Computed values

compound & symmetry & system & functional & result \\
\hline
trigonal Cd2MgF6 & No. 162 & on the lattice of MgZn2F6 & r²SCAN & mean nearest-neighbour distance 1.937 Å; average nearest-neighbor distance at the 6-coordinate Cd site 2.134 Å \\
tetragonal CoMoNb2 & No. 123 & +3.6% uniaxial strain along [001], other dimensions held & r²SCAN & mean nearest-neighbour distance 2.760 Å; shortest Mo nearest-neighbour distance 2.775 Å; longest center-to-vertex distance in the Mo coordination polyhedron 3.196 Å \\
Pb3W2N6 & I4/mmm & on the lattice of Ca3W2N6 & GGA-PBEsol & mean nearest-neighbour distance 2.037 Å; average distance from the Pb site to the atoms in its nearest-neighbour shell 2.474 Å \\
orthorhombic BaS2 & No. 71 & +3.6% biaxial strain in the (010) plane, other dimensions held & HSE & mean nearest-neighbour distance 2.498 Å; shortest S nearest-neighbour distance 2.096 Å; longest center-to-vertex distance in the S coordination polyhedron 2.096 Å \\
orthorhombic GaAsO4 & No. 20 & on the lattice of GaPO4 & HSE & mean nearest-neighbour distance 1.701 Å; average nearest-neighbor distance at the 4-coordinate As site 1.675 Å \\
W3Ru & Pm-3n & on the lattice of Ta3Ru & r²SCAN & mean nearest-neighbour distance 2.646 Å; average nearest-neighbor distance at the 14-coordinate W site 2.987 Å \\
trigonal Zn2NaKAs2 & No. 164 & on the lattice of KNaZn2P2 & r²SCAN & mean nearest-neighbour distance 2.641 Å; average nearest-neighbor distance at the 3-coordinate As site 2.329 Å \\
WTi3SSe7 & P3m1 & on the lattice of WMo3SSe7 & r2SCAN+D3(BJ) & mean nearest-neighbour distance 2.497 Å; average nearest-neighbor distance at the 6-coordinate Ti site 2.497 Å \\
trigonal Hg2Mg2Se3Te & No. 156 & +2% biaxial strain in the (0001) plane, other dimensions held & r²SCAN & mean nearest-neighbour distance 2.663 Å; shortest Se nearest-neighbour distance 2.594 Å; longest center-to-vertex distance in the Se coordination polyhedron 2.725 Å \\
tetragonal ZnCs2F4 & No. 139 & on the lattice of Fr2ZnF4 & r²SCAN & mean nearest-neighbour distance 2.328 Å; average nearest-neighbor distance at the 9-coordinate Cs site 3.087 Å \\
CdPb4SSe4 & I-4m2 & on the lattice of CdHg4SSe4 & r²SCAN & mean nearest-neighbour distance 2.619 Å; average nearest-neighbor distance at the 4-coordinate Pb site 2.699 Å \\
tetragonal SnZn2Ru4Ge & No. 123 & on the lattice of Ru4Zn2GaGe & r²SCAN & mean nearest-neighbour distance 2.569 Å; average nearest-neighbor distance at the 8-coordinate Sn site 2.635 Å \\
tetragonal Al2AgLiSe4 & No. 121 & +5.4% shear strain between [110] and [001] & r²SCAN & mean nearest-neighbour distance 2.447 Å; shortest Al nearest-neighbour distance 2.403 Å; longest center-to-vertex distance in the Al coordination polyhedron 2.423 Å \\
PbSiP2 & I-42d & on the lattice of CdSiP2 & r²SCAN & mean nearest-neighbour distance 2.295 Å; average nearest-neighbor distance at the 4-coordinate Pb site 2.705 Å \\
rock-salt MgSe & - & +2.4% uniaxial strain along [001], other dimensions held & r²SCAN & mean nearest-neighbour distance 2.732 Å; shortest Mg nearest-neighbour distance 2.732 Å; longest center-to-vertex distance in the Mg coordination polyhedron 2.797 Å \\
rhombohedral AlZnPS & No. 160 & +2% biaxial strain in the (10-10) plane, other dimensions held & r²SCAN & mean nearest-neighbour distance 2.349 Å; shortest S nearest-neighbour distance 2.335 Å; longest center-to-vertex distance in the S coordination polyhedron 2.422 Å \\